First-principles data

Formula & System & Method & Remark & Result \\
\hline
gaseous WCl5(NEtMe) & name: pentachloro(ethylmethylamido)tungsten & ωB97M-V//ωB97X-D3(BJ) & not checked against measurements & IE_v 9.59 eV \\
gaseous WO3 & name: tungsten trioxide & r²SCAN-D4//ωB97X-D3(BJ) & not checked against measurements & IE_v 11.06 eV; adiabatic ionization energy 10.87 eV; electron affinity at the fixed neutral geometry 3.24 eV; adiabatic electron affinity (AEA) 3.39 eV; anion vertical detachment energy 3.86 eV \\
gaseous La(OMe)2 & name: dimethoxolanthanum & r²SCAN-D4//ωB97X-D3(BJ) & not checked against measurements & IE_v 4.95 eV; adiabatic ionization energy 4.78 eV; electron affinity at the fixed neutral geometry 0.46 eV; adiabatic electron affinity (AEA) 0.45 eV; anion vertical detachment energy 0.51 eV \\
gaseous BBr3(py) & name: tribromo(pyridine)boron & PBE0-D3(BJ)//ωB97X-D3(BJ) & not checked against measurements & IE_v 8.80 eV; adiabatic ionization energy 8.53 eV; electron affinity at the fixed neutral geometry 1.14 eV; adiabatic electron affinity (AEA) 1.57 eV; anion vertical detachment energy 1.80 eV \\
gaseous NbI2 & name: niobium diiodide & ωB97M-V//ωB97X-D3(BJ) & not checked against measurements & IE_v 8.03 eV; adiabatic ionization energy 7.73 eV; adiabatic electron affinity (AEA) 2.04 eV \\
gaseous ZnEtI & name: ethyliodozinc & PBE0-D3(BJ)//ωB97X-D3(BJ) & an electronic state is unsure & IE_v 9.26 eV \\
gaseous RhCl2 & name: rhodium dichloride & CCSD(T)//ωB97X-D3(BJ) & not checked against measurements & IE_v 10.14 eV; electron affinity at the fixed neutral geometry 3.29 eV; adiabatic electron affinity (AEA) 3.38 eV; anion vertical detachment energy 3.54 eV \\
gaseous ZrCl4 & name: zirconium tetrachloride & r²SCAN-D4//ωB97X-D3(BJ) & - & IE_v 11.17 eV \\
gaseous MnS2 & name: manganese disulfide & ωB97M-V//ωB97X-D3(BJ) & not checked against measurements; spin-contaminated & IE_v 9.29 eV; electron affinity at the fixed neutral geometry 2.97 eV; adiabatic electron affinity (AEA) 2.99 eV; anion vertical detachment energy 3.03 eV \\
gaseous PdMe & name: methylpalladium & PBE0-D3(BJ)//ωB97X-D3(BJ) & not checked against measurements & IE_v 8.09 eV; adiabatic ionization energy 7.99 eV; electron affinity at the fixed neutral geometry 0.99 eV; adiabatic electron affinity (AEA) 1.02 eV; anion vertical detachment energy 1.00 eV \\
gaseous Se(OMe) & name: methoxoselenium & r²SCAN-D4//ωB97X-D3(BJ) & not checked against measurements & IE_v 8.79 eV; adiabatic ionization energy 8.65 eV; electron affinity at the fixed neutral geometry 1.54 eV; adiabatic electron affinity (AEA) 1.76 eV; anion vertical detachment energy 1.86 eV \\
gaseous NbOCl & name: chlorooxoniobium & PBE0-D3(BJ)//ωB97X-D3(BJ) & not checked against measurements & IE_v 8.08 eV; adiabatic ionization energy 7.93 eV; electron affinity at the fixed neutral geometry 1.49 eV; adiabatic electron affinity (AEA) 1.68 eV; anion vertical detachment energy 1.86 eV \\